## calcium/zinc sulfide (001) interface
r2SCAN results
interface energy: -5.17 J/m²

## Ir on SiGe(001)
r2SCAN results
interface energy: -0.890 J/m²

## osmium/aluminum antimonide (001) interface
r2SCAN results
interface energy: 1.53 J/m²

## La on GaP(110)
r2SCAN results
interface energy: -3.41 J/m²

## gadolinium/zinc sulfide (110) interface
r2SCAN results
interface energy: -4.33 J/m²

## bismuth/SiGe(110) interface
r2SCAN results
interface energy: 0.606 J/m²

## NiGa/cadmium selenide (101̄0) interface
r2SCAN results
interface energy: 0.957 J/m²

## Ti3SiC2 on ZnS(110)
r2SCAN results
interface energy: -0.954 J/m²

## indium/gallium phosphide (001) interface
r2SCAN results
interface energy: 0.341 J/m²

## Sc₃Si₅/cadmium selenide (0001̄) interface
r2SCAN results
interface energy: -0.508 J/m²

## titanium silicon carbide/boron phosphide (110) interface
r2SCAN results
interface energy: -0.0646 J/m²

## molybdenum disilicide/zinc sulfide (110) interface
r2SCAN results
interface energy: 1.88 J/m²